transition-state theory on optB88-vdW//r2SCAN+rVV10 (no better than guessing on published processes) gives the initial uptake of tricarbonyl(trimethylenemethane)ruthenium after the inhibitor 3-hexyne (100 Pa; a full layer wherever it stays) on clean Ru(0001) vs. amorphous Ta2O5 with 4.7 OH/nm² (precursor gas at 10 Pa) (remark: r2SCAN+rVV10 missed its lab check on sticking probabilities; first steps on ideal surfaces, not a film's selectivity; one patch of a glass that a learned potential made; the limits are for a further step that takes 1 s or no time; the slab has a lower form; this approach missed its lab check on selectivity; uptake on Ru(0001) is rough; uptake on Ta2O5 may be too low) a lower bound on log10 of the ratio of uptake rates, Ru(0001) to Ta2O5, at 150 °C of -16.7, a lower bound on log10 of the ratio of uptake rates, Ru(0001) to Ta2O5, at 250 °C of -13.6, a lower bound on log10 of the ratio of uptake rates, Ru(0001) to Ta2O5, at 350 °C of -11.5, an orders of magnitude by which uptake on Ru(0001) is faster than on Ta2O5 at 150 °C, upper limit of -14.8, an orders of magnitude by which uptake on Ru(0001) is faster than on Ta2O5 at 250 °C, upper limit of -9.5 and an orders of magnitude by which uptake on Ru(0001) is faster than on Ta2O5 at 350 °C, upper limit of -6.7.